Calculated properties

With DFT (LDA), we obtain for the (100) facet of LiCuBr2 (space group No. 31) (6.0 Å film) a calculated smallest direct gap of 2.294 eV.

Calculations on HgCdSTe (space group R3m) with Stillinger-Weber (force field) yield a volume of 29.0 Å³/atom.